Computed values

otherwise unpassivated Si(001)-(2×1), reaction Ge2H5* → GeH2* + GeH3* (decomposition of an adsorbed fragment; the group's GeH3 moves to a surface Si atom that is bonded to its site, and its Ge atom bonds to a surface Si atom that is bonded to its site) at neighbouring atoms of two dimers in one row (Si-Ge2H5 and Si-H), periodic surface cell, 2.36 nm² | r2SCAN+rVV10 (remark: a state with two lone dangling bonds may have a lower, spin-polarized form) | r(Ge-Si) of the shorter of the two newly formed bonds in the final state 2.39 Å | Ge–Si bond distance in the final state (FS) for the longer of the two new bonds 2.40 Å